| Crystal | Space group | Case | Functional | Remark | Result |
|---|---|---|---|---|---|
| TaB₄ | P6₃/mmc | - | sX-LDA | - | DOS near EF (about ±0.2 eV) 0.209 states/eV per atom |
| AuZn₅ | P6̄2m | under 10 GPa | r2SCAN+SOC | - | DOS near EF (about ±0.2 eV) 0.146 states/eV per atom |
| Zr₂Fe₂Al | Immm | +1.5% strain applied along the [100] axis | DFT (PBEsol) | - | DOS near EF (about ±0.2 eV) 0.752 states/eV per atom; strain energy per atom 1.358 meV per atom; uniaxial stress σ (positive in tension) 1.826 GPa |
| ZrTaSnSe₆ | P3m1 | - | optB88-vdW | - | DOS near EF (about ±0.2 eV) 0.322 states/eV per atom |
| V2MoRu | Fm-3m | - | r2SCAN meta-GGA | - | DOS near EF (about ±0.2 eV) 0.462 states/eV per atom; Hill shear modulus 122.8 GPa; E_Hill 318.1 GPa; C11 495.3 GPa; C12 140.5 GPa; C44 95.66 GPa |
| Nb₇W | I4/mmm | - | r2SCAN meta-GGA | - | DOS near EF (about ±0.2 eV) 1.232 states/eV per atom |
| Mn₃Mo | Immm | under biaxial strain of -2.4% in the (001) plane | WC | - | DOS near EF (about ±0.2 eV) 1.441 states/eV per atom; Fermi velocity averaged over the Fermi surface 2.313 10⁵ m/s; spin polarization near the Fermi level 52.68 %; largest on-site spin moment 1.488 μB |
| Sc2Ni2GeSi | P-6m2 | - | DFT (PBEsol) | doubtful | DOS near EF (about ±0.2 eV) 0.472 states/eV per atom |